Calculated properties

compound & method & remark & result \\
\hline
amorphous Ca54Ti21Zr18Ni7 & r²SCAN & a learned potential made the glass; the alloy has partly unmixed; this method failed its lab check & thermal conductivity κ at 600 K 9.64 W/m·K \\
amorphous Zr54Cu28Al18 & r²SCAN & a learned potential made the glass; this method failed its lab check & thermal conductivity κ at 100 K 1.82 W/m·K; thermal conductivity κ at 150 K 2.56 W/m·K; thermal conductivity κ at 200 K 3.27 W/m·K; thermal conductivity κ at 250 K 3.97 W/m·K; thermal conductivity κ at 400 K 6.07 W/m·K; thermal conductivity κ at 500 K 7.47 W/m·K \\
amorphous Ti55N25Si20 & r²SCAN & a learned potential made the glass; this method failed its lab check & thermal conductivity κ at 100 K 1.56 W/m·K; thermal conductivity κ at 150 K 2.25 W/m·K; thermal conductivity κ at 200 K 2.87 W/m·K; thermal conductivity κ at 250 K 3.44 W/m·K; thermal conductivity κ at 400 K 5.13 W/m·K; thermal conductivity κ at 500 K 6.26 W/m·K \\
amorphous W68Si32 & r²SCAN & a learned potential made the glass; this method failed its lab check & thermal conductivity κ at 100 K 1.87 W/m·K; thermal conductivity κ at 150 K 2.64 W/m·K; thermal conductivity κ at 200 K 3.38 W/m·K; thermal conductivity κ at 250 K 4.11 W/m·K; thermal conductivity κ at 400 K 6.23 W/m·K; thermal conductivity κ at 500 K 7.65 W/m·K \\
amorphous W63Ir37 & r²SCAN & a learned potential made the glass; some cells are partly ordered; this method failed its lab check & thermal conductivity κ at 600 K 10.5 W/m·K \\
amorphous Zr73W27 & r²SCAN & a learned potential made the glass; this method failed its lab check & thermal conductivity κ at 100 K 2.18 W/m·K; thermal conductivity κ at 150 K 3.10 W/m·K; thermal conductivity κ at 200 K 3.99 W/m·K; thermal conductivity κ at 250 K 4.87 W/m·K; thermal conductivity κ at 400 K 7.53 W/m·K; thermal conductivity κ at 500 K 9.31 W/m·K \\
amorphous Zr67B19La14 & r²SCAN & a learned potential made the glass; this method failed its lab check & thermal conductivity κ at 600 K 9.24 W/m·K \\
amorphous Ni58Zr35Si7 & r²SCAN & a learned potential made the glass; this method failed its lab check & thermal conductivity κ at 600 K 9.07 W/m·K \\